Simulation summary

ZrMoTeO8 in P3m1, two-dimensional crystal, 1-layer slab | DFT (PBE) (remark: doubtful) | IP: 9.1 eV
B13C2 in R-3m, neutral B-site vacancy (next to 2 C), C-rich environment, 30 atoms per supercell | DFT (PBEsol) (remark: doubtful: it includes the strain energy of another functional's geometry) | defect formation enthalpy ΔHf: 0.9 eV
Sr, slab cut parallel to the (311) plane, around 8 angstroms thick, outermost strontium swapped out for lead | DFT (PBE) | workfunction: 2.7 eV
Hf8C5 in R-3m, neutral C-site vacancy (site 3 of 3), 26-atom host supercell | r2SCAN meta-GGA | N(E) within ~0.4 eV of EF: 0.439 states/eV per atom
Mg2GeSiN4 in Pc | DFT (PBEsol) | electron band mass: 0.30 m₀
BaSe2 in C2/c, (010) surface, 4.8 Å film | HSE06@PBE | theoretical band gap: 2.2 eV
NbW2 in I4/mmm, neutral W-on-Nb antisite, W-rich environment, 27 atoms per supercell | DFT (PBE) | defect formation enthalpy ΔHf: -0.1 eV
Ga2AlAs3 in Cm, neutral Ga-on-Al antisite, 30-atom host supercell | DFT (PBE) | average outward breathing displacement of the defect's nearest neighbours: 0.013 Å | maximum change in position of a host atom: 0.013 Å
Ge4SOSeTe in Pm | r2SCAN+rVV10 | theoretical band gap: 0.6 eV
Hg2Zn3S5 in R3m | PET-OMat-S (machine-learned potential) | softest optical mode frequency at q = 0 (negative if unstable): 22.57 1/cm
Si3C2Sn in Cmc2_1 | MACE-MPA-0 (machine-learned potential) | incompressibility: 125 GPa
LaLu3N4 in Pm-3m | PET-OMat-S+D3(BJ) (machine-learned potential) | incompressibility: 168 GPa
InGa2AlSb4 in P3m1, (11-20) face, t_film = 6.6 Å | DFT (PBEsol) | mean nearest-neighbor separation: 2.667 Å | film thickness t from the outermost nuclear positions: 5.164 Å | minimum distance between any two atoms: 2.619 Å
TaN, slab cut parallel to the (11-20) plane, ~7 Å thick | r2SCAN meta-GGA | workfunction: 4.6 eV
CoFe in P-3m1, substitutional Ni on the Co site, +1.5% equibiaxial strain parallel to (0001), Ni doping level 12.5% | DFT (PBEsol) (remark: not the ground state; doubtful) | lattice constant a: 2.485 Å | mean distance between the dopant and its 12 nearest neighbours: 2.458 Å
purple plague (Al2Au) in Fm-3m, (111) face, t_film = 13.9 Å | DFT-LDA (remark: doubtful: it includes the strain energy of another functional's geometry) | surface energy per unit area: 1.2 J/m2